Calculated properties

We ran LAK on r2SCAN geometries on an O atom (bonded to 3 In; 2.53 Å from the defect) at an O vacancy holding one H (charge +1; as H on metal; the missing O was bonded to 3 In and 1 Ga; nearest metals In at 1.9 Å, In at 2.1 Å, Ga at 2.4 Å, In at 2.4 Å and Ga at 3.3 Å) in amorphous InGaZnO4 (remark: such values missed their lab check; a learned potential made the glass; includes a lasting rearrangement of the glass) and found that its ¹⁷O quadrupolar coupling constant C_Q is 5.20 MHz.